{"compound": "manganese(II) bromide", "space_group": "Fd-3m", "system": "transition: Néel", "measured": "MnBr2 (P-3m1): Curie-Weiss temperature = -2 K (fit 70-180 K)", "method": "r²SCAN+U+rVV10 fit to orders", "Curie-Weiss temperature from energy mapping [K]": 3}
{"compound": "FeLu2N3", "space_group": "Immm", "system": "transition: Néel", "method": "r²SCAN fit to orders", "Curie-Weiss temperature from energy mapping [K]": -634, "magnon band width W_mag (fit to spin configurations) [meV]": 190, "magnon velocity from energy mapping [km s⁻¹]": 83.6}
{"compound": "KMn2SbSe", "space_group": "I4mm", "system": "transition: Néel", "method": "r²SCAN+rVV10 fit to orders", "Curie-Weiss temperature from energy mapping [K]": -1912, "magnon band width W_mag (fit to spin configurations) [meV]": 166}
{"compound": "manganese(III) chloride", "space_group": "P3_1", "system": "transition: Curie", "method": "r²SCAN+rVV10 fit to orders", "Curie-Weiss temperature from energy mapping [K]": 316}